| Formula | Space group | Case | Method | Result |
|---|---|---|---|---|
| tetragonal Ta5W4Ru | #123 | (110) slab, 9.0 Å film | GGA-PBEsol | density of electronic states g(E) within roughly 0.2 eV on either side of the Fermi level 0.787 states/eV per atom |
| hexagonal MnPtAl | #194 | (11-20) slab, 6.4 Å film | GGA-PBEsol | density of electronic states g(E) within roughly 0.2 eV on either side of the Fermi level 0.781 states/eV per atom; spin polarisation in the vicinity of the Fermi level -49.47 %; maximum spin magnetic moment on a single atom 3.566 Bohr magnetons |
| Sc2Sb | - | (101) thin film, about 7 Å thick, with Lu for the outermost Sc | GGA-PBEsol | density of electronic states g(E) within roughly 0.2 eV on either side of the Fermi level 1.655 states/eV per atom |
| monoclinic La5YAs6 | #12 | (010) slab, 12.8 Å film | GGA-PBEsol | density of electronic states g(E) within roughly 0.2 eV on either side of the Fermi level 0.235 states/eV per atom |